DFT results

* interstitial Ge near the interface of HfO2/SiO2 on Si0.75Ge0.25(001) strained to Si, 0.9 Å into the Si0.75Ge0.25 from interface 4, the lower (001) face of Si0.75Ge0.25 against SiO2, bonded to 3 O at charge +2, bonded to 2 Si at charge -1: HSE (remark: one site in one model; one charge is only metastable; its depth differs with its charge; this method missed its lab check) transition level above valence band of Si0.75Ge0.25 (+2/0) -0.17 eV, transition level below conduction band of Si0.75Ge0.25 (+2/0) 1.09 eV, transition level above valence band of amorphous HfO2 (+2/0) 3.33 eV, transition level below conduction band of amorphous HfO2 (+2/0) 2.23 eV, transition level above valence band of amorphous SiO2 (+2/0) 3.90 eV, transition level below conduction band of amorphous SiO2 (+2/0) 3.58 eV
* O vacancy with added 2 H near the interface of SiO2 on Si0.75Ge0.25(001) strained to Si, 0.3 Å into the Si0.75Ge0.25 from interface 1: r²SCAN (remark: one site in one model; one charge is only metastable; the same calculation in HSE06 missed its lab check) transition level above valence band of Si0.75Ge0.25 (+2/0) -1.02 eV, transition level above valence band of Si0.75Ge0.25 (+1/0) -2.28 eV
* Zn on Si's site near the interface of pseudomorphic Si0.75Ge0.25 on Si(001), 2.0 Å into the Si from interface 1, at a site bonded to 4 Si: r²SCAN (remark: one site in one model; the same calculation in HSE06 missed its lab check) transition level above valence band of Si0.75Ge0.25 (-1/-2) 0.23 eV